Calculated properties

At the RPBE//rev-vdW-DF2 level, scission of CH3NH* into CH3N* and H* on the (100) face of the δ phase of Ni2Si terminated by Ni (axes b < a < c) shows an E_TS − E_IS, with the adsorbed reactant as initial state of 1.56 eV.
At the rev-vdW-DF2 level, the surface reaction CH3OH_ads → CH3_ads + OH_ads at the Al/Ir-terminated (110) surface of IrAl (remark: this method missed its lab check) shows an E_TS − E_IS, with the adsorbed reactant as initial state of 1.58 eV and a transition-state energy referenced to the vapour-phase reactant of 0.80 eV.
According to RPBE//rev-vdW-DF2, the elementary step CH3CH* + * → CH3C* + H* on Co(0001) has an E_TS − E_IS, with the adsorbed reactant as initial state of 0.12 eV.
According to rev-vdW-DF2, the elementary step CNH2* + * → CNH* + H* on Cu(111) (remark: this method missed its lab check) has an E_TS − E_IS, with the adsorbed reactant as initial state of 1.50 eV.
According to rev-vdW-DF2, the reaction ZrI4* → ZrI3* + I* on Si-terminated ZrSi2(021) (axes c < a < b) (remark: this method missed its lab check) has an E_TS − E_IS, with the adsorbed reactant as initial state of 0.10 eV and a transition-state energy referenced to the vapour-phase reactant of -2.19 eV.
At the rev-vdW-DF2 level, the surface reaction SiClF2* → SiF2* + Cl* on the Si-terminated IrSi(011) surface (axes b < a < c) (remark: this method missed its lab check) shows an E_TS − E_IS, with the adsorbed reactant as initial state of 0.04 eV.
According to rev-vdW-DF2, the reaction CNH* → NH* + C* on Mo/N-terminated β-Mo2N(001) (remark: this method missed its lab check; the program warned about an electronic state; the saddle has no imaginary mode on a rigid slab) has an E_TS − E_IS, with the adsorbed reactant as initial state of 1.41 eV.
According to r2SCAN+rVV10//rev-vdW-DF2, cleavage of chlorine from surface-bound AlCl2I, with AlClI and Cl both staying adsorbed, on Al3Ti(110) terminated by aluminum (remark: the same calculation in rev-vdW-DF2 missed its lab check) has an E_TS − E_IS, with the adsorbed reactant as initial state of 0.23 eV and a transition-state energy referenced to the vapour-phase reactant of -2.03 eV.
According to r2SCAN+rVV10//rev-vdW-DF2, the reaction SiHCl2* → SiCl2* + H* on Si-terminated Mo3Si(110) (remark: the same calculation in rev-vdW-DF2 missed its lab check) has an E_TS − E_IS, with the adsorbed reactant as initial state of 0.36 eV.
At the RPBE//rev-vdW-DF2 level, the reaction Ta(NH2)I2* → TaI2* + NH2* on N-terminated ε-TaN(10-11) shows an E_TS − E_IS, with the adsorbed reactant as initial state of 0.76 eV.
At the rev-vdW-DF2 level, the decomposition of adsorbed cyclo[CH2CH2CHCHCH] to adsorbed cyclopentadiene and adsorbed H on Mo(110) (remark: this method missed its lab check) shows an E_TS − E_IS, with the adsorbed reactant as initial state of 0.14 eV.
At the rev-vdW-DF2 level, the surface reaction CH2NH_ads → CH2_ads + NH_ads at the Al/Sc-terminated (111) surface of Al3Sc (remark: this method missed its lab check) shows an E_TS − E_IS, with the adsorbed reactant as initial state of 1.02 eV and a transition-state energy referenced to the vapour-phase reactant of -1.09 eV.
According to r2SCAN+rVV10//rev-vdW-DF2, *CoH(PF3) → *CoH + *PF3 on the Si-terminated (111) facet of CoSi2 (remark: the same calculation in rev-vdW-DF2 missed its lab check; the barrier may be too low, as DFT didn't follow the whole path) has an E_TS − E_IS, with the adsorbed reactant as initial state of 1.79 eV.
According to r2SCAN+rVV10//rev-vdW-DF2, the reaction N2H4* → 2 NH2* on Ir(111) precovered with 1.2 (MeCp) per nm² (1.61 nm² cell) (remark: the same calculation in rev-vdW-DF2 missed its lab check on clean surfaces' barriers) has an E_TS − E_IS, with the adsorbed reactant as initial state of 0.34 eV and an activation barrier for the back reaction starting from separately adsorbed products of 1.55 eV.
According to optB88-vdW//rev-vdW-DF2, the reaction HfBr* → Hf* + Br* on Si-terminated HfSi(210) (axes b < c < a) (remark: the same calculation in rev-vdW-DF2 missed its lab check) has an E_TS − E_IS, with the adsorbed reactant as initial state of 0.98 eV.
At the optB88-vdW//rev-vdW-DF2 level, the elementary step CH2CHCH2* + * → CH2CHCH* + H* on Ru(0001) (remark: the same calculation in rev-vdW-DF2 missed its lab check) shows an E_TS − E_IS, with the adsorbed reactant as initial state of 0.38 eV.